We ran DFT-PBEsol on O in an interstitial position in Al (in the lowest-energy configuration along its migration path) (remark: this method missed its lab check) and found that its isotropic elastic dipole (positive for lattice expansion) is 4.4 eV. We ran rev-vdW-DF2 on HI* dissociation to H* and I* on the Mo(110) surface (remark: not checked against measurements) and found that its surface reaction energy ΔE, each adsorbate in its own cell is -2.44 eV. We ran B2GP-PLYP-D3(BJ)//ωB97X-D3(BJ) on the gas-phase dissociative ionization e⁻ + SnMe(OMe) → SnMe + OCH3⁺ (rearranged) + 2 e⁻ (remark: not checked against measurements) and found that its thermochemical threshold at 0 K is 10.59 eV. We ran DFT-r2SCAN on a Zn atom (bonded to 4 O; 3.78 Å from the defect) at an O vacancy holding one H (charge -1; as H on metal; the missing O was bonded to 2 In and 2 Zn; nearest metals Zn at 1.5 Å, In at 2.1 Å, In at 2.2 Å, Zn at 2.4 Å and In at 3.4 Å) in amorphous mixed oxide of indium, gallium and zinc in the atomic proportions 2:1:1 (remark: such values missed their lab check; a learned potential made the glass; it may ionize in a larger cell; metals trap two of the electrons, and in HSE06 such forms are almost never as stable as charge +1) and found that its ⁶⁷Zn C_Q is -13.5 MHz and its electric-field-gradient (EFG) asymmetry η is 0.63. We ran r2SCAN-D4/SMD//B3LYP-D4 on aqueous-phase scission of the silicon–nitrogen bond in Si(NH2)3-NHSi(CH3)3 (a molecular model for SiCN) by H3PO4 (associative pathway, 3 additional explicit waters, etchant concentration 1 mol/L) (remark: this method missed its lab check) and found that its ΔG of the reactant complex vs. separated reactants (25 °C) is -31.2 kJ/mol, its G_rel of the 1st TS (forming Si–O bond, 25 °C, zero at separated reactants) is -6.3 kJ/mol, its relative free energy ΔG of the adduct IM1 at 25 °C (separated reactants taken as zero) is -19.9 kJ/mol, its ΔG(IM2) relative to isolated reactants (adduct, T = 25 °C) is -55.0 kJ/mol, its ΔG(INT3, adduct) vs. separated reactants at 25 °C is -70.9 kJ/mol and its ΔG(TS4) vs. separated reactants (H transfer, 25 °C) is -67.4 kJ/mol. We ran optB88-vdW//r2SCAN+rVV10 on tetraisopropoxohafnium adsorbed on a full inhibitor layer of butanethiol (bound by BuSH → C4H9S* + ½ H2; 5.7 per nm²) on clean Ru(0001) surface (supercell area of 1.57 nm²) (remark: not checked against measurements) and found that its molecular adsorption energy (negative if bound) is -1.12 eV. We ran B2GP-PLYP-D3(BJ)//ωB97X-D3(BJ) on B2Br4 → BBr2 + BBr2 (gas phase) (parent molecule: diboron tetrabromide) (remark: not checked against measurements) and found that its ΔE_diss(0 K) is 4.31 eV. We ran r2SCAN+rVV10 on SnMe4 adsorbed on α-cristobalite SiO2(101) with 4.9 single silanols per nm² (coverage 0.61 per nm², intact) (remark: this method missed its lab check) and found that its energy of adsorption, negative when adsorption is favorable is -0.50 eV. We ran rev-vdW-DF2 on the band of the wag of NH2 bonded to Hf and Si (mixed with the Si-N stretch of NH2 bonded to Hf and Si; the lower in wavenumber of 2 such; one mode per cell) at the reacting site after the step N-H* + Hf(OMe)4 → N-Hf(OMe)3* + MeOH on β-Si3N4(0001) with 6.0 NH2/nm² and 6.0 NH/nm² (simulation cell of 1.5 nm²) (remark: such values missed their lab check in r2SCAN+rVV10; the product may have lower forms) and found that its harmonic frequency ω is 764 1/cm. We ran transition-state theory on r2SCAN+rVV10 on the reaction O-H* + Hf(NMe2)4 → O-Hf(NMe2)3* + HNMe2 (Hf(NMe2)4 = tetrakis(dimethylamido)hafnium) at a full inhibitor layer of ethanol (bound by EtOH + OH* → C2H5O* + H2O; 3.4 per nm²) on amorphous MoO3 with 4.1 OH per nm² (a model of molybdenum's native oxide) (1.46 nm² cell, gas at 10 Pa) (remark: not checked against measurements; from a constrained structure, not a true saddle; may be too low, as electrons probably enter the slab's coarsely sampled conduction band; one patch of a glass that a learned potential made; with estimated vibrations) and found that its base-10 logarithm of the Arrhenius A factor for reaction from the adsorbed precursor state in s⁻¹ at 250 °C is 13.1 and its log10 of the rate constant from the adsorbed state in s⁻¹ at 250 °C is 4.6. When a freestanding (011)-oriented ZrO2 thin film 8 cation layers thick, cut from the ferroelectric orthorhombic Pca2_1 phase (c-axis polarization, 38 Å² cell, 4 H2O added to each surface, 1 H⁺ relocated from the positively poled to the negatively poled surface) is calculated with one-shot HSE06 on r2SCAN+rVV10 orbitals and geometries (remark: not checked against measurements), the E_surf (mean of both faces, relative to the crystal and free H2O at 0 K) is -0.3 J m⁻², the E_form from bulk monoclinic P21/c and free molecular H2O at 0 K is -13.8 meV per cation and the ΔE_bulk of the parent phase relative to the m-phase (P21/c) is 62.4 meV per cation. When an untwisted (0°) GaSe bilayer with AbbA BccB interlayer registry (site order: bottom to top, uppercase = anion) is calculated with r2SCAN+rVV10 (remark: not checked against measurements), the valence band maximum with respect to the top-side vacuum level, at 0.14 of the Γ→K distance is -5.740 eV, the layer 1 character of the valence-band maximum (bottom layer = 1) is 49 %, the layer 2 character of the valence-band maximum (bottom layer = 1) is 51 %, the E_CBM(Γ) − E_vac (top side) is -3.692 eV, the CBM weight on layer 1 from the bottom is 51 % and the CBM weight on layer 2 from the bottom is 49 %. We ran HSE06 ΔSCF on r2SCAN geometries on an In atom (with a share of the trapped electrons; neighbours O at 2.19 and 2.36 Å; nearest metal Zn at 3.13 Å; 3.46 Å from the defect) at interstitial H (charge -1; as a hydroxyl; nearest metals Zn at 2.4 Å, Ga at 2.7 Å, In at 2.8 Å, In at 2.9 Å and Zn at 3.3 Å) in amorphous InGaZnO4 (remark: not checked against measurements; a learned potential made the glass; metals trap two of the electrons, and in HSE06 such forms are almost never as stable as charge +1; includes a lasting rearrangement of the glass; without the cell's charged background, about 0.2 eV higher per unit of positive charge) and found that its In 3d XPS binding energy shift vs. the mean over In atoms in the defect-free film is -0.34 eV. When the reaction [C4H9N]H* + Hf(NMe2)4 → [C4H9N]Hf(NMe2)3* + HNMe2 (Hf(NMe2)4 = tetrakis(dimethylamido)hafnium) at a full inhibitor layer of butylamine (bound by BuNH2 → C4H10N* + ½ H2; 6.1 per nm²), less one molecule per cell, on clean W(110) surface (lateral cell area 1.48 nm², under 10 Pa of gas) is calculated with transition-state theory on optB88-vdW//r2SCAN+rVV10 (remark: not checked against measurements; from a constrained structure, not a true saddle; the final products' energy is unknown; with estimated vibrations), the log10 of net reaction events per site per second at 150 °C, disregarding competing reactions is -84.4, the log10 of net reaction events per site per second at 250 °C, disregarding competing reactions is -69.6 and the log10 of net reaction events per site per second at 350 °C, disregarding competing reactions is -59.5. When the gas-phase reaction Mo(NH2)4 → Mo(NH2)3 + NH2 is calculated with a collision-limit estimate on r2SCAN-D4//PBE0-D3(BJ) (remark: not checked against measurements), the log₁₀ of the upper-bound high-pressure-limit rate coefficient in s⁻¹ at 200 °C is -11.0, the log₁₀ of the upper-bound high-pressure-limit rate coefficient in s⁻¹ at 300 °C is -5.7 and the log₁₀ of the upper-bound high-pressure-limit rate coefficient in s⁻¹ at 400 °C is -1.9. When an As atom occupying a Zn lattice site in ZnO (defect charge of +3) is calculated with DFT-PBEsol, the d(As–O) for the 4 closest O atoms is 1.74 angstrom and the radial force constant kr between As and each of its 4 nearest O neighbours is 20.3 eV/Å².